First-principles data

With HSE06 on r2SCAN geometries, we obtain for an O atom (bonded to 3 In and 1 Ga; 3.47 Å from the defect) at interstitial H (charge -1; as H on metal; nearest metals In at 1.8 Å, Ga at 1.9 Å, Ga at 2.5 Å, Ga at 2.8 Å and In at 3.8 Å) in amorphous InGaZnO4 generated with a cooling rate of 3 K/ps (remark: such values missed their lab check; a learned potential made the glass; usually not the lowest form at this charge; includes a lasting rearrangement of the glass) a quadrupole coupling C_Q of ¹⁷O of -2.60 MHz.